Calculated properties

r2SCAN run on Gd6MoO12 (R-3) finished: electron effective mass m* = 9.10 m_e
r²SCAN+rVV10 run on ThPbNa2Se4 (P2/m) finished: electron effective mass m* = 1.00 m_e
r²SCAN+rVV10 run on Nb3TeCl7 (P-3m1) finished: electron effective mass m* = 6.10 m_e
r²SCAN+U run on Co3OF5 (P-1) finished: electron effective mass m* = 11.00 m_e